Calculated properties

crystal  symmetry  theory  calculated density [g/cm^3]  E_hull (compound itself excluded from the hull) [meV per atom]  atomization energy per atom [eV per atom]  DOS at the Fermi level [per eV per atom]
HfAs  P6_3/mmc  r2SCAN+rVV10  10.56  41  6.05  0.46